{"formula": "TiNbAl6", "sg": "#12", "xc": "PET-MAD-S 1.6 (machine-learned potential)", "G_VRH [GPa]": 92.25, "modulus of elasticity (Hill average) [GPa]": 216.2}
{"formula": "Si4CGe3", "sg": "#38", "case": "uniaxially strained by +3% along [100], zero transverse strain", "xc": "GFN1-xTB (tight binding)", "calculated bandgap energy [eV]": 0.00}
{"formula": "Hf4Ti4Si5", "sg": "Cmmm", "case": "+3% biaxial strain in the (001) plane, other dimensions held", "xc": "PBE", "average nearest-neighbor distance ⟨dNN⟩ [Å]": 2.675, "shortest Hf nearest-neighbour distance [Å]": 2.722, "maximum first-shell bond length around hafnium [Å]": 3.251}
{"formula": "ordered Pb3HgS1.5Se2.5", "sg": "#6", "xc": "PBEsol", "remark": "doubtful", "me* [mₑ]": 0.17}
{"formula": "ZrTaCSi", "sg": "R3m", "xc": "r2SCAN", "formation enthalpy [eV per atom]": -0.59}
{"formula": "LiMn5F12", "sg": "#65", "xc": "PBE+U", "largest on-site spin moment [Bohr magnetons]": 4.660}
{"formula": "ordered CaMg0.5Zn1.5O3", "sg": "#146", "case": "ε_biax = -2% in the (0001) plane", "xc": "PBE", "calculated bandgap energy [eV]": 1.77}
{"formula": "YScIn2N4", "sg": "#74", "case": "ordered Imma structure with 62% unlike-atom pairs", "xc": "SCAN", "remark": "doubtful: it includes the strain energy of another functional's geometry", "total energy with respect to the Cmmm-ordered phase [meV per atom]": -0.345}
{"formula": "ordered CuSn0.5Ge0.5O3", "sg": "#146", "xc": "SevenNet-l3i5 (machine-learned potential)", "lowest zone-centre optic mode frequency (negative when imaginary) [cm^-1]": 97.17}
{"formula": "BaPbSn2O6", "sg": "#123", "case": "-1% [100] uniaxial strain", "xc": "PBEsol", "strain energy Es [meV per atom]": 1.139, "axial stress under uniaxial loading (tensile positive) [GPa]": -2.472}
{"formula": "Pb2TiTaO6", "sg": "#123", "xc": "PBE", "volume [A^3/atom]": 13.1}
{"formula": "AgCu2Sn", "sg": "#166", "case": "4.5 GPa", "xc": "PBEsol", "average DOS within approximately ±0.2 eV of the Fermi level [states/eV per atom]": 0.219}